DFT results

formula	symmetry	system	theory	remark	result
ZrO2:Sc (6.25 cat%) in the monoclinic P21/c phase with compensating V_O on 1.56% of sites	-	εxx = εyy = -3% referred to the polar phase's (001) plane, this phase's own lowest-energy orientation, one SQS realization, Zr30Sc2O63	r²SCAN	not checked against measurements	shortest edge of the pseudocubic cell 4.919 Å; middle edge of the pseudocubic cell 5.118 Å; longest edge of the pseudocubic cell 5.447 Å
Al2O3 (aluminum oxide)	#167	corundum-type, isotropic in-plane tensile strain in (0001), zero stress normal to the plane	r²SCAN	past the first instability in r2SCAN	strain energy (at 16% biaxial strain) 605.6 meV/atom; strain energy (at 18% biaxial strain) 733.6 meV/atom; strain energy (at 19.1% biaxial strain) 804.1 meV/atom; strain energy (at 19.6% biaxial strain) 837.4 meV/atom; strain energy (at 20% biaxial strain) 864.2 meV/atom; strain energy (at 20.5% biaxial strain) 896.9 meV/atom
Ru(C2H5)Cp(CO)2 adsorbed on Ru(0001)	-	-	r²SCAN+rVV10//rev-vdW-DF2	the same calculation in rev-vdW-DF2 missed its lab check on binding energies	harmonic free energy of adsorption at 10 Pa (200 °C) -1.81 eV; harmonic free energy of adsorption at 10 Pa (300 °C) -1.50 eV; harmonic free energy of adsorption at 10 Pa (400 °C) -1.18 eV
diamond cubic Si	Fd-3m	S on Si's site, charge +1, spin 1/2, about C3v symmetry, nucleus: Si with 4 Si at 2.35 to 2.37 Å, 2.35 Å from the atom with the most spin, mean of 9 alike	r²SCAN on HSE06 geometries	the isotropic part lacks core polarization	isotropic ²⁹Si hyperfine coupling a 6.55 MHz; axial ²⁹Si hyperfine coupling b (A∥ = a + 2b) 0.30 MHz
polar orthorhombic (Pca21) HfO2 with Si on 6.25% of the cation sites, with the dopants filling adjacent cation planes in turn, normal to the polar phase's c axis	-	stress-free, Hf30Si2O64 cell, uniform polarization reversal with oxygen crossing the cation planes, through Pbcm	HSE06 on r²SCAN+rVV10 geometries	not checked against measurements	switching barrier 239.3 meV per formula unit
a-InGaZnO (In:Ga:Zn = 4:1:1)	-	O atom (bonded to 2 In, 1 Ga and 1 Zn at 1.89 to 2.40 Å), non-defective cell, melt-quench realization 3	HSE06 on r²SCAN geometries	such values missed their lab check; a learned potential made the glass	quadrupole coupling C_Q of ¹⁷O 2.12 MHz
3C-SiC	#216	substitutional Mo impurity at the Si site, most stable geometry for each charge state	HSE06	not checked against measurements	lowest principal value of the elastic dipole (positive if it expands the crystal) (charge +1, Fermi level at the valence band top) 7.4 eV; middle principal value of the elastic dipole (positive if it expands the crystal) (charge +1, Fermi level at the valence band top) 7.4 eV; highest principal value of the elastic dipole (positive if it expands the crystal) (charge +1, Fermi level at the valence band top) 10.6 eV
gas-phase fragmentation Au(PF3)⁺ → PF3⁺ + Au	-	-	ωB97M-V//ωB97X-D3(BJ)	not checked against measurements	dissociation energy at 0 K 4.90 eV
pair of neutral C and Sr atoms in vacuum	-	lowest electronic state found, relative to the separated-atom limit	scalar-relativistic Hartree-Fock	not checked against measurements	interaction energy (1.5 Å apart) 6.291 eV; interaction energy (1.6 Å apart) 4.648 eV; interaction energy (1.8 Å apart) 1.483 eV; interaction energy (2 Å apart) -0.673 eV
monoclinic HfO2	P21/c	interstitial Co, in its lowest form at each charge	DD-r²SCAN	not checked against measurements	transition level above valence band (+2/+1) 3.46 eV; pressure coefficient of the transition level's height above the valence band (+2/+1) 6 meV/GPa; pressure coefficient of the transition level's depth below the conduction band (+2/+1) 2 meV/GPa
gaseous GaMe2(OSiMe3)	-	name: dimethyl(trimethylsiloxo)gallium	B2GP-PLYP-D3(BJ)//ωB97X-D3(BJ)	not checked against measurements	vertical ionization energy 9.53 eV; adiabatic ionization energy 8.67 eV; adiabatic electron affinity 0.14 eV; anion vertical detachment energy 1.17 eV
Hf(OMe)4 adsorbed on diamond(100)-(2×1), with one H on each dimer atom	-	associative (non-dissociative) adsorption at 0.99 nm⁻²	r²SCAN+rVV10	-	deformation energy of the surface 0.00 eV; deformation energy of the adsorbate 0.08 eV; interaction energy of the deformed adsorbate and surface -0.63 eV; nonlocal dispersion term of the adsorption energy -0.48 eV
amorphous SiO2 with 4.1 OH per 100 Å² of surface	-	full inhibitor layer of methoxytrimethylsilane (bound by SiMe3(OMe) + H* → SiC3H9* + CH4O), grafting density 2.8 molecules/nm², 1.45 nm² simulation cell	r²SCAN+rVV10	one patch of a glass that a learned potential made; the slab has a lower form; this layer may not form	highest occupied level of the slab (relative to vacuum) -6.93 eV; lowest unoccupied level of the slab (relative to vacuum) -1.23 eV
Mn at the Cu(111)/TiN(111) coincidence interface with N-terminated TiN	-	solute coverage 1 atom per 0.66 nm², 4:3 coincidence cell, 30° rotation, TiN strained -2.4% and -2.4%	r²SCAN	not checked against measurements; an idealized interface, with no sites tried inside the TiN	segregation energy from a substitutional site in bulk Cu (negative if bound) (most stable site) -0.72 eV
wurtzite AlN with Mg on 16.7% of the cation sites and Ta on 8.33% of the cation sites	-	(0001) film at -3% biaxial strain, one quasi-random Al36Mg8Ta4N48 cell	r²SCAN+rVV10	-	mean Born effective charge of N (perpendicular to c) -2.55 e; mean Born effective charge of N (along c) -2.70 e
an isolated pair of neutral V and Pt atoms	-	lowest electronic state found, classical scattering by the repulsive part of the potential, by centre-of-mass energy	scalar-relativistic ωB97M-V	not checked against measurements	momentum-transfer cross section (at 100 eV) 4.12 Å²; momentum-transfer cross section (at 300 eV) 2.70 Å²; momentum-transfer cross section (at 1000 eV) 1.56 Å²; momentum-transfer cross section (at 3000 eV) 0.848 Å²